Calculated properties

Zr5Mo (space group C2/m), (001) surface, ending in half a plane of Zr over Zr and Zr by r²SCAN → vacuum work function 3.4 eV
(101) SrPt2Ge2 surface (space group P4/nmm, tetragonal), top layer a half-occupied layer of Sr, then PtGe by r²SCAN → vacuum work function 3.0 eV
(10-11) Ta5S8 surface (space group P6_3/mmc, hexagonal), top layer 2 S, then 4 Ta by r²SCAN → vacuum work function 4.1 eV
(001) ThCr2Si2-type HoIr2Si2 surface, top layer a half-occupied layer of Ho, then Si by r²SCAN → vacuum work function 2.9 eV
(011) ErRh3Si2 surface (space group Imma, orthorhombic), top layer Si, then Si and 4 Rh by r²SCAN → vacuum work function 4.9 eV
Mg2Rh5GeB2 (space group P4/mbm), (210) surface, ending in Mg over 2 Rh (out of Rh3Ge) and Mg by r²SCAN → vacuum work function 4.3 eV
(114) Mg3Pd4In surface (space group I4/mmm, tetragonal), top layer Mg3Pd4In, then Mg3Pd4In by r²SCAN → vacuum work function 4.2 eV
(111) C15 HfCo2 surface, top layer Hf, then Co by r²SCAN → vacuum work function 3.9 eV
Ag2NiCr3Se8 (space group R-3m), (10-11) surface, ending in half a plane of Cr over Ag by r²SCAN → vacuum work function 4.7 eV
(010) VW2MnB4 surface (space group Pmm2, orthorhombic), top layer VMnB2, then W2B2 by r²SCAN → vacuum work function 4.3 eV
Cu2ZnGaTe4 (space group I-42m), (110) surface, ending in ZnGaTe2 over Cu2Te2 by r2SCAN+rVV10 → vacuum work function 5.0 eV
Ca2BiPtO6 (space group P21/c), (111) surface, ending in O over 3 O by r²SCAN → vacuum work function 5.1 eV
GdFe2Si2 (space group I4/mmm), (103) surface, ending in Fe over Si by r²SCAN → vacuum work function 3.8 eV
Ta4CoP (space group P4/mcc), (110) surface, ending in half a plane of CoP over Ta by r²SCAN → vacuum work function 4.2 eV
(0001) NdAuSn surface (space group P6_3mc, hexagonal), top layer Au, then Sn by r²SCAN → vacuum work function 4.9 eV
(0001) Ba4Ir2O9 surface (space group P-3m1, trigonal), top layer Ba, then BaO3 by r²SCAN → vacuum work function 2.0 eV
(001) K3Ag2F7 surface (space group Ccce, orthorhombic), top layer 2 F, then K3Ag2F3 by r²SCAN → vacuum work function 6.0 eV
(101) LaPtGe surface (space group I4_1md, tetragonal), top layer La, then Pt by r²SCAN → vacuum work function 2.8 eV
(11-20) ScOsGe surface (space group P-62m, hexagonal), top layer 2 Sc, then Os by r²SCAN → vacuum work function 3.7 eV
(010) ErGa surface (space group Cmcm, orthorhombic), top layer Er, then Ga by r²SCAN → vacuum work function 3.0 eV
(100) Zr2Pd3Cu surface (space group P4mm, tetragonal), top layer ZrPd2, then ZrPdCu by r²SCAN → vacuum work function 4.0 eV
(100) LaMgGe surface (space group P4/nmm, tetragonal), top layer LaMgGe, then LaMgGe by r²SCAN → vacuum work function 3.2 eV
(110) ullmannite-type IrSbS surface, top layer S, then Ir by r²SCAN → vacuum work function 4.5 eV
(0001) Lu6FeSb2 surface (space group P-62m, hexagonal), top layer Lu3Fe, then Lu3Sb2 by r²SCAN → vacuum work function 3.1 eV
(110) SmPt4In surface (space group F-43m, cubic), top layer SmPt2In, then 2 Pt by r²SCAN → vacuum work function 3.7 eV
Mn3GaN (manganese gallium nitride) (space group Pm-3m, cubic), (111) face, top layer N, then Mn3Ga by r²SCAN → vacuum work function 5.1 eV
ErPdZn (space group P-62m), (10-10) surface, ending in Zn over Pd by r²SCAN → vacuum work function 4.0 eV
(20-1) AgCoTe4 surface (space group C2/m, monoclinic), top layer a half-occupied layer of Ag, then Te by r2SCAN+rVV10 → vacuum work function 4.4 eV
(110) MnCu3 surface (space group Pm-3m, cubic), top layer a half-occupied layer of Cu, then MnCu by r²SCAN → vacuum work function 4.5 eV
(001) Sr2Ag2Sn surface (space group C2/c, monoclinic), top layer 2 Ag, then Sr by r²SCAN → vacuum work function 3.7 eV
(0001) Ca2Pd3In surface (space group R-3m, rhombohedral), top layer In, then Ca by r²SCAN → vacuum work function 3.7 eV
(10-1) CaWB3 surface (space group P2_1/m, monoclinic), top layer B, then Ca by r²SCAN → vacuum work function 3.2 eV